First-principles data

| compound | symmetry | case | functional | remark | result |
|---|---|---|---|---|---|
| α-quartz GeO2 | - | oxygen monovacancy adjacent to interstitial hydrogen, charge 0, spin 1/2, about C1 symmetry, nucleus: O with 2 Ge at 1.73 to 1.79 Å, 1.79 Å from the atom with the most spin | DFT-HSE06 | this charge is never the stable one | isotropic ¹⁷O hyperfine coupling a -111 MHz; axial ¹⁷O hyperfine coupling b (A∥ = a + 2b) -12.6 MHz; quadrupole coupling eQVzz/h of ¹⁷O -7.28 MHz; field-gradient asymmetry η 0.54; net spin on the atom (in its Voronoi cell) 0.085 electrons; net s spin on the atom (in its PAW sphere) 0.012 electrons |
| monoclinic HfO2 | P21/c | N on O's site next to N on O's site, charge +3, spin 1/2, on the O site with 3 Hf at a mean 2.08 Å and the O site with 3 Hf at a mean 2.08 Å, about C1 symmetry, nucleus: O with 4 Hf at 2.11 to 2.29 Å, 2.81 Å from the atom with the most spin | DD-PBE0 on HSE06 geometries | - | isotropic ¹⁷O hyperfine coupling a -3.32 MHz; axial ¹⁷O hyperfine coupling b (A∥ = a + 2b) -2.49 MHz; quadrupole coupling eQVzz/h of ¹⁷O 0.95 MHz; net spin on the atom (in its Voronoi cell) 0.017 electrons |
| α-quartz SiO2 | - | arsenic-for-silicon substitution adjacent to an arsenic-for-silicon substitution, charge +1, spin 1/2, about C1 symmetry, nucleus: O with 1 Si at 1.64 Å and 1 As at 1.71 Å, 1.71 Å from the atom with the most spin | r²SCAN on HSE06 geometries | this charge is never the stable one; in a test radical the isotropic part was over 25% off the all-electron value | isotropic ¹⁷O hyperfine coupling a -37.4 MHz; axial ¹⁷O hyperfine coupling b (A∥ = a + 2b) -6.98 MHz |
| cubic In2O3 | - | nitrogen-for-oxygen substitution adjacent to a silicon-for-indium substitution, charge +3, spin 1/2, on the In site with 6 O at a mean 2.19 Å, about C1 symmetry, nucleus: O with 1 N at 1.36 Å and 2 In at 2.31 to 2.35 Å, 1.36 Å from the atom with the most spin | r²SCAN on HSE06 geometries | in a test radical the isotropic part was over 25% off the all-electron value | isotropic ¹⁷O hyperfine coupling a -35.8 MHz; axial ¹⁷O hyperfine coupling b (A∥ = a + 2b) -34.7 MHz |
| MgO | Fm-3m | C on O's site, charge +2, spin 1, about C2v symmetry, nucleus: O with 6 Mg at 2.09 to 2.16 Å, 2.78 Å from the atom with the most spin, mean of 4 alike | r²SCAN on HSE06 geometries | this charge is never the stable one; in a test radical the isotropic part was over 25% off the all-electron value | isotropic ¹⁷O hyperfine coupling a -3.54 MHz; axial ¹⁷O hyperfine coupling b (A∥ = a + 2b) -2.56 MHz |
| anatase TiO2 | I41/amd | vacancy of O next to a vacancy of Ti, charge -1, spin 1/2, about Cs symmetry, nucleus: O with 3 Ti at 1.93 to 2.00 Å, 2.66 Å from the atom with the most spin, mean of 2 alike | DD-PBE0 on HSE06 geometries | this charge is never the stable one | isotropic ¹⁷O hyperfine coupling a -10.1 MHz; axial ¹⁷O hyperfine coupling b (A∥ = a + 2b) -8.14 MHz; quadrupole coupling eQVzz/h of ¹⁷O -1.15 MHz; net spin on the atom (in its Voronoi cell) 0.048 electrons |
| hexagonal La2O3 | P-3m1 | lanthanum monovacancy, charge -2, spin 1/2, about Cs symmetry, nucleus: O with 4 La at 2.36 to 2.55 Å and 1 O at 2.41 Å, part of the defect, 2.41 Å from the atom with the most spin | PBEsol on HSE06 geometries | this charge is never the stable one; the state is in doubt | isotropic ¹⁷O hyperfine coupling a -26.4 MHz; axial ¹⁷O hyperfine coupling b (A∥ = a + 2b) -47.5 MHz; quadrupole coupling eQVzz/h of ¹⁷O -5.38 MHz; net spin on the atom (in its Voronoi cell) 0.315 electrons |
| α-Al2O3 | R-3c | P on Al's site, charge -3, spin 1/2, about C1 symmetry, nucleus: O with 3 Al at 1.82 to 1.87 Å and 1 P at 1.87 Å, 1.87 Å from the atom with the most spin | DD-PBE0 on HSE06 geometries | this charge is never the stable one | isotropic ¹⁷O hyperfine coupling a -48.7 MHz; axial ¹⁷O hyperfine coupling b (A∥ = a + 2b) -11.3 MHz; quadrupole coupling eQVzz/h of ¹⁷O 1.52 MHz; net spin on the atom (in its Voronoi cell) 0.076 electrons |
| Si2N2O | Cmc21 | carbon-for-nitrogen substitution adjacent to a nitrogen monovacancy, charge -1, spin 1/2, about C1 symmetry, nucleus: O with 2 Si at 1.62 to 1.64 Å, 1.64 Å from the atom with the most spin | PBEsol on HSE06 geometries | - | isotropic ¹⁷O hyperfine coupling a -29.3 MHz; axial ¹⁷O hyperfine coupling b (A∥ = a + 2b) -6.33 MHz; quadrupole coupling eQVzz/h of ¹⁷O -4.99 MHz; net spin on the atom (in its Voronoi cell) 0.042 electrons |
| wurtzite ZnO | P63mc | copper-for-zinc substitution adjacent to interstitial hydrogen, charge +1, spin 1/2, about Cs symmetry, nucleus: O with 1 Cu at 1.90 Å and 3 Zn at 2.02 Å, 1.9 Å from the atom with the most spin | PBEsol on HSE06 geometries | - | isotropic ¹⁷O hyperfine coupling a -34.2 MHz; axial ¹⁷O hyperfine coupling b (A∥ = a + 2b) -22.9 MHz; quadrupole coupling eQVzz/h of ¹⁷O -3.33 MHz; net spin on the atom (in its Voronoi cell) 0.141 electrons |
| ordered Hf0.5Zr0.5O2 | Pc | copper-for-hafnium substitution, polar orthorhombic phase, Hf and Zr in alternate (001) planes, charge 0, spin 3/2, about C1 symmetry, nucleus: O with 1 Cu at 2.03 Å, 1 Hf at 2.36 Å and 1 Zr at 2.37 Å, 2.03 Å from the atom with the most spin | DFT-HSE06 | a lower, rearranged state exists | isotropic ¹⁷O hyperfine coupling a -30.7 MHz; axial ¹⁷O hyperfine coupling b (A∥ = a + 2b) -40.4 MHz; quadrupole coupling eQVzz/h of ¹⁷O -13.6 MHz; field-gradient asymmetry η 0.38; net spin on the atom (in its Voronoi cell) 0.963 electrons; net s spin on the atom (in its PAW sphere) 0.018 electrons |
| cubic Y2O3 | Ia-3 | nitrogen-for-oxygen substitution, charge +2, spin 1/2, about C1 symmetry, nucleus: O with 4 Y at 2.19 to 2.35 Å, 4.61 Å from the atom with the most spin | DD-PBE0 on HSE06 geometries | - | isotropic ¹⁷O hyperfine coupling a -2.22 MHz; axial ¹⁷O hyperfine coupling b (A∥ = a + 2b) -1.12 MHz; quadrupole coupling eQVzz/h of ¹⁷O -0.85 MHz; net spin on the atom (in its Voronoi cell) 0.006 electrons |
| monoclinic ZrO2 | P21/c | Al on Zr's site, charge +1, spin 1, about C1 symmetry, nucleus: O with 3 Zr at 2.05 to 2.17 Å, 4.71 Å from the atom with the most spin | r²SCAN on HSE06 geometries | a lower, rearranged state exists; in a test radical the isotropic part was over 25% off the all-electron value | isotropic ¹⁷O hyperfine coupling a -6.74 MHz; axial ¹⁷O hyperfine coupling b (A∥ = a + 2b) -6.74 MHz |
| ZrSiO4 | I41/amd | N on O's site, charge 0, spin 1/2, about Cs symmetry, nucleus: O with 1 Si at 1.63 Å and 2 Zr at 2.13 to 2.29 Å, 2.83 Å from the atom with the most spin, mean of 2 alike | PBEsol on HSE06 geometries | - | isotropic ¹⁷O hyperfine coupling a -6.74 MHz; axial ¹⁷O hyperfine coupling b (A∥ = a + 2b) -4.89 MHz; net spin on the atom (in its Voronoi cell) 0.030 electrons |
| ZnGaInO4 | P2/m | cobalt-for-gallium substitution, Ga and Zn ordered in rows, charge 0, spin 2, about Cs symmetry, nucleus: O with 1 Co at 1.91 Å, 2 Zn at 1.98 Å and 1 Ga at 2.10 Å, 1.91 Å from the atom with the most spin | DD-PBE0 on HSE06 geometries | - | isotropic ¹⁷O hyperfine coupling a -15.4 MHz; axial ¹⁷O hyperfine coupling b (A∥ = a + 2b) -4.13 MHz; quadrupole coupling eQVzz/h of ¹⁷O 2.46 MHz; net spin on the atom (in its Voronoi cell) 0.160 electrons |
| beta-Ga2O3 | C2/m | cobalt-for-gallium substitution, charge -1, spin 3/2, on the Ga site with 6 O at a mean 2.00 Å, about Cs symmetry, nucleus: O with 3 Ga at 1.84 to 2.03 Å and 1 Co at 2.09 Å, 2.09 Å from the atom with the most spin, mean of 3 alike | r²SCAN on HSE06 geometries | in a test radical the isotropic part was over 25% off the all-electron value | isotropic ¹⁷O hyperfine coupling a -13.3 MHz; axial ¹⁷O hyperfine coupling b (A∥ = a + 2b) -2.70 MHz |